Mg$_2$Co$_2$ZnO$_5$ (P1)
functional: DFT (r2SCAN)
computed lowest unoccupied minus highest occupied band energy on the Brillouin-zone sampling grid (can exceed the band gap, 0 if smaller than 0.1 eV): 0.00 eV

Li2Ag4CoO4 (P42/nmc)
functional: PBE+U
computed lowest unoccupied minus highest occupied band energy on the Brillouin-zone sampling grid (can exceed the band gap, 0 if smaller than 0.1 eV): 0.00 eV

CuMnNiF$_6$ (P4$_2$nm)
functional: DFT (r2SCAN)
computed lowest unoccupied minus highest occupied band energy on the Brillouin-zone sampling grid (can exceed the band gap, 0 if smaller than 0.1 eV): 0.14 eV

Ba$_4$Fe$_3$F$_{14}$ (P$\bar{6}$2m)
functional: PBE+U
computed lowest unoccupied minus highest occupied band energy on the Brillouin-zone sampling grid (can exceed the band gap, 0 if smaller than 0.1 eV): 3.71 eV

In$_2$FeNiO$_6$ (C2/c)
functional: PBE+U
computed lowest unoccupied minus highest occupied band energy on the Brillouin-zone sampling grid (can exceed the band gap, 0 if smaller than 0.1 eV): 0.00 eV

Pb$_2$ZrCrO$_6$ (Pmm2)
functional: DFT (r2SCAN)
computed lowest unoccupied minus highest occupied band energy on the Brillouin-zone sampling grid (can exceed the band gap, 0 if smaller than 0.1 eV): 0.24 eV

MnInFeO4 (Imma)
functional: PBE+U
computed lowest unoccupied minus highest occupied band energy on the Brillouin-zone sampling grid (can exceed the band gap, 0 if smaller than 0.1 eV): 1.64 eV

MgGd$_4$Rh (F$\bar{4}$3m)
functional: PBE+U
computed lowest unoccupied minus highest occupied band energy on the Brillouin-zone sampling grid (can exceed the band gap, 0 if smaller than 0.1 eV): 0.00 eV

LiFe$_3$O$_2$F$_6$ (P2$_1$/c)
functional: DFT (r2SCAN)
computed lowest unoccupied minus highest occupied band energy on the Brillouin-zone sampling grid (can exceed the band gap, 0 if smaller than 0.1 eV): 1.63 eV

NiHf2O5 (Cmcm)
functional: DFT (r2SCAN)
computed lowest unoccupied minus highest occupied band energy on the Brillouin-zone sampling grid (can exceed the band gap, 0 if smaller than 0.1 eV): 2.22 eV

SrMnF$_5$ (P2$_1$2$_1$2$_1$)
functional: PBE+U
computed lowest unoccupied minus highest occupied band energy on the Brillouin-zone sampling grid (can exceed the band gap, 0 if smaller than 0.1 eV): 2.19 eV

Eu$_4$PdIn$_{12}$ (Im$\bar{3}$m)
functional: PBE+U
computed lowest unoccupied minus highest occupied band energy on the Brillouin-zone sampling grid (can exceed the band gap, 0 if smaller than 0.1 eV): 0.00 eV